Calculated properties

PBEsol ΔSCF on r²SCAN+rVV10 geometries gives a surface Rh atom (bonded to 9 Rh, and to C of the adsorbate; 0.2 Å above the adsorbate-free surface's top heavy atom) beside intact adsorbed acetylacetone (enol) on pristine rhodium (111) substrate (coverage 1.01 × 10¹⁴ cm⁻²) (remark: its lab check passed, but had no case like this) a Rh 3d5/2 core-electron binding energy (CEBE) from EF on a scale anchored to one measured line of 306.83 eV and a ΔBE(Rh 3d5/2) vs. the substrate peak of -0.38 eV.